{"formula": "fluorinated (110) surface of rutile SnO2 carrying 4.7 F/nm² in terminal positions and 4.7 F/nm² in bridging positions", "case": "etch step *SnF + *O + HF(g) + H2O(g) → *SnF-F + *O-H + H2O(g) (HF splitting its H-F bond over SnF and O, with H2O as the proton's relay), 1.29 nm² surface cell", "xc": "ωB97M-V//r2SCAN+rVV10", "remark": "not checked against measurements; other bonds change too; sensitive to the slab's thickness", "reaction energy from the separated reactants to the separated products, at the best site found [eV]": 1.13}
{"formula": "reaction Ru(EtCp)2* + H* → Ru(EtCp)* + EtCpH* on Ru(10-15)", "case": "EtCpH: 1-ethylcyclopentadiene", "xc": "r2SCAN+rVV10//rev-vdW-DF2", "remark": "this method puts whole depositions too far uphill", "ΔrE for separately adsorbed species [eV]": -2.05}
{"formula": "second transition state of H3PO4-aided water attack on the SiCN model cluster Si(NH2)3-NHSi(CH3)3 in aqueous solution (Si–N cleavage pathway)", "case": "3 further explicit waters, etchant at 1 mol/L, associative path; at this point: 2 H transfers", "xc": "ωB97M-V/SMD//B3LYP-D4", "bond order (Wiberg) of the Si–N linkage to the departing fragment": 0.75, "IAO net charge q(Si) of the central atom [e]": 1.72, "IAO charge on the leaving N [e]": -1.15}
{"formula": "dimerized Si0.5Ge0.5(100)-(2×1) with all dimer atoms singly capped by hydrogen", "case": "etch step (*Ge)2(*GeH)Si(OH) + H2O(g) + H2O(g) → (*Ge)2Si(OH)2 + *GeH2 + H2O(g) (H2O breaking the Si-Ge dimer bond, with a second H2O as the proton's relay), cleavage of the 2.46 Å bond of the Si initially coordinated by O at 1.66 Å and Ge at 2.39, 2.39 and 2.46 Å, cell area 1.22 nm²", "xc": "HSE06-D3(BJ)//r2SCAN+rVV10", "remark": "r2SCAN+rVV10 missed its lab check on barriers; one random arrangement of the alloy", "barrier height ΔE‡ above the adsorbed pre-reaction complex [eV]": 1.05, "TS energy relative to isolated reactants [eV]": 0.19, "E(TS) − E(adsorbed products) [eV]": 1.27}
{"formula": "zircon-type HfSiO4", "case": "vacant oxygen site (Va(O)), charge -3, spin 1/2, about Cs symmetry, nucleus: Hf with 7 O at 2.09 to 2.38 Å and 1 Hf at 3.06 Å, 3.06 Å from the atom with the most spin", "xc": "HSE", "remark": "the state is in doubt", "net spin within the atom's Voronoi cell [electrons]": 0.077, "l = 1 component of the spin population in the atom's PAW sphere [electrons]": 0.001, "d-projected spin magnetization within the atom's PAW sphere [electrons]": 0.055}
{"formula": "zincblende GaN with 6.25% Si and 2.08% charge-compensating vacancies on the cation sublattice", "case": "zero stress, one Ga44Si3N48 special quasirandom structure (SQS)", "xc": "LDA", "remark": "not checked against measurements", "a-axis length [Å]": 4.436}
{"formula": "disordered RuO2 layer on Ru(0001), with 3.8 OH per nm² (a model of ruthenium's native oxide)", "case": "reaction MoOCl4 → MoOCl3* + Cl*, 1.57 nm² cell, gas at 10 Pa", "xc": "transition-state theory on optB88-vdW//r2SCAN+rVV10", "remark": "r2SCAN+rVV10 missed its lab check on sticking probabilities; a lower path may exist; a structure isn't fully relaxed; includes a rearrangement of the surface; its electronic state is in doubt; one patch of a glass that a learned potential made; with estimated vibrations", "log10 of the first-order rate constant for reaction of the adsorbed species, in s⁻¹, at 250 °C": 3.7}
{"formula": "gas-phase ion-pair formation e⁻ + BCl2(NMe2) → BCl2⁺ + NMe2⁻ + e⁻", "xc": "B2GP-PLYP-D3(BJ)//ωB97X-D3(BJ)", "remark": "not checked against measurements", "thermochemical onset at 0 K [eV]": 12.18}